Task: estimate the SCAN+rVV10 result for sodium tellurate in I-42m.
Answer: E_form -1.48 eV atom⁻¹
When Na2TeO4 (phase not stated) is measured, the formation enthalpy is -1.8814 eV/atom (298 K).

Q: What does PBEsol0 give for Ge2 Pt2 S1 Te1 in P2_1?
A: The mixing energy relative to PtGeTe and PtGeS in the P213 structure is 72.38 meV/atom.

Task: estimate the r²SCAN result for Cd2 Pb2 S1 Se3 in P3m1.
Answer: E_form -0.60 eV atom⁻¹

Q: What does GGA-PBEsol give for Be2 Br3 Cl3 Cs2 in P1?
A: The effective mass of electrons is 0.37 m_0.

Q: What does MACE-MPA-0 (machine-learned potential) give for V2NbMo in P4/mmm (on the lattice of V2NbFe)?
A: The lowest Γ-point phonon frequency excluding acoustic modes (imaginary reported as negative) is 141.3 cm^-1.

Q: What does SevenNet-l3i5 (machine-learned potential) give for Ge1 Na2 Pb1 Se4 in Cm ((010) in-plane biaxial strain of +1.5%)?
A: The average volume per atom is 26.8 Å^3/atom.

Task: estimate the GGA-PBEsol result for ordered Cs0.25K0.75H in I4/mmm (P = 1.5 GPa) (remark: without LO-TO splitting).
Answer: highest phonon wavenumber at q = 0 (without LO–TO splitting) 771 cm^-1

Q: What does HSE give for AuZn5 in P-62m (-1% biaxial strain in the (0001) plane)?
A: The N(E) within ~0.2 eV of EF is 0.156 states/eV per atom, the energy relative to the unstrained structure is 1.138 meV/atom and the average in-plane stress (tensile positive) is -1.318 GPa.

Q: What does PET-OMat-S (machine-learned potential) give for Au3 Ca1 Mg2 in P4/mmm?
A: The VRH shear modulus G is 24.63 GPa, the E_Hill is 65.60 GPa, the stiffness matrix element C11 is 79.91 GPa, the stiffness matrix element C12 is 51.88 GPa, the stiffness matrix element C13 is 57.38 GPa and the stiffness matrix element C33 is 97.15 GPa.

Q: What does r²SCAN give for As6 Ge3 Mg1 Zn2 in C2 (in the Zn2CdGe3As6 lattice)?
A: The lowest Γ-point phonon frequency excluding acoustic modes (imaginary reported as negative) is 72.95 cm^-1.

Q: What does GFN1-xTB (tight binding) give for MoV3C4 in Pmm2 (remark: without LO-TO splitting)?
A: The highest phonon wavenumber at q = 0 (without LO–TO splitting) is 628 cm^-1.

Q: What does GFN1-xTB (tight binding) give for C6 Si5 W1 in P3m1?
A: The N(E) within ~0.4 eV of EF is 0.207 states/eV per atom, the VRH shear modulus G is 109.6 GPa, the E_Hill is 277.0 GPa, the stiffness matrix element C11 is 344.9 GPa, the stiffness matrix element C12 is 122.6 GPa and the stiffness matrix element C13 is 102.2 GPa.

Task: estimate the r²SCANh result for Mg1 Pb3 Sn2 Te6 in P3m1.
Answer: computed smallest direct gap 0.980 eV

Q: What does r²SCAN+rVV10 give for O6 Pd2 Zr1 in P-31m?
A: The computed Eg is 1.54 eV.

Task: estimate the r²SCAN result for Ca1 Cu2 Pb2 Sc1 in P-3m1.
Answer: ρ_calc 7.824 g/cm3, average nearest-neighbor distance ⟨dNN⟩ 2.808 Å, lattice parameter along the a axis 4.517 Å, unit-cell edge length c 7.525 Å and mean Pb-site bond distance (CN = 3) 2.677 Å

Q: What does r²SCAN give for Bi2WO6 in Aea2 (-0.75% uniaxial strain along [010]) (remark: doubtful: two programs disagree under PBEsol)?
A: The shortest center-to-vertex distance in the O coordination polyhedron is 1.793 Å.